First-principles data

compound & case & theory & remark & summed spin population Σρ(B) [electrons] & summed spin population Σρ(C) [electrons] & summed spin population Σρ(N) [electrons] \\
\hline
hexagonal boron nitride & (C$_\text{B}$ + V$_\text{N}$) complex, at the measured lattice, charge -1, spin 1/2, about C1 symmetry & DFT-HSE06 & this charge is never the stable one & 0.18 & 0.63 & 0.19 \\